First-principles data

We ran r²SCAN+rVV10 on Ag₃Se₄Ta (space group P4̄3m, No. 215) and found that its E_form is -0.43 eV atom⁻¹.
We ran PBEsol on NNbZr (space group P4/nmm, No. 129) and found that its average volume per atom is 14.1 A^3/atom.
We ran r2SCAN on the Ag₃Mg₄(001) surface (space group I4/mmm, No. 139) and found that its specific surface energy is 0.77 J/m2.
We ran r²SCAN+rVV10 on the GeTe₂(001) surface (space group I4̄2d, No. 122) and found that its specific surface energy is 0.38 J/m2.
When GeNa₄O₄ (space group P1̄, No. 2) is calculated with Boltzmann equation in r²SCAN, the wave-like tunneling fraction of the lattice thermal conductivity at 300 K from the Boltzmann transport equation with r2SCAN is 16.12 %, the max-to-min anisotropy ratio of the phonon thermal conductivity at 300 K from r²SCAN BTE calculations is 1.19, the κ_lat along the lowest-conductivity axis (T = 300 K, BTE, r²SCAN) is 3.14 W/mK, the r2SCAN Boltzmann-equation mean phonon linewidth relative to frequency at 300 K is 3.01 % and the average lattice thermal conductivity at 300 K (r2SCAN) is 3.41 W/mK.
When the Ba₂O₁₀Ru₃(001) surface (space group C2/m, No. 12) is calculated with r2SCAN, the specific surface energy is 0.58 J/m2.
When the B₂Ca₃Rh₇(0001) surface (space group R3̄m, No. 166) is calculated with r2SCAN, the specific surface energy is 1.49 J/m2.
We ran r²SCAN+rVV10 on chalcopyrite As₂CdGe (space group I4̄2d, No. 122) and found that its r2SCAN-BTE κl ∥ a at 300 K is 7.04 W/mK, its κL along b at 300 K (r2SCAN, phonon BTE) is 7.04 W/mK, its phonon thermal conductivity along the c axis at 300 K from r2SCAN Boltzmann transport calculations is 7.07 W/mK, its phonon mean-free-path at a normalised accumulated thermal conductivity of 0.5 at 300 K (Peierls–Boltzmann equation, r²SCAN) is 233.7 nm, its mean κ_lat at 300 K with no phonon–isotope scattering (r2SCAN phonon BTE) is 7.13 W/mK and its four-phonon (4ph) share of scattering among the phonons responsible for heat transport at 300 K from the Peierls–Boltzmann equation in r2SCAN is 14.5 %. As measured, it has a thermal conductivity of 4.18 W/(m K) (single crystal, in the basal plane) and a thermal conductivity of 4 W/(m K) (chalcopyrite).
We ran HSE06 on ordered Hg₀.₇₅Zn₀.₂₅Te (space group I4̄2m, No. 121) and found that its calculated VBM–CBM gap is 0.48 eV.
When ZnP (space group Pbca) is calculated with Boltzmann equation in r²SCAN, the wave-like tunneling fraction of the lattice thermal conductivity at 300 K from the Boltzmann transport equation with r2SCAN is 3.00 %, the κL,max/κL,min (r2SCAN, 300 K) is 1.32, the r2SCAN phonon thermal conductivity κph in the direction of poorest heat conduction at 300 K is 4.44 W/mK, the mean relative phonon linewidth at 300 K (r2SCAN) is 2.3 % and the isotropic average of the lattice thermal conductivity tensor at 300 K (Boltzmann transport, r2SCAN meta-GGA) is 5.14 W/mK.
We ran HSE06 on MoNdO₄ (space group C2/c, No. 15) and found that its E_form is -2.68 eV atom⁻¹.
When YMn2O5 (space group Pbam) is calculated with HSE06, the calculated Eg (direct) is 3.07 eV and the calculated band gap with SOC is 3.02 eV. As measured, YMn2O5 (Pbam) has an optical gap of 1.21 eV.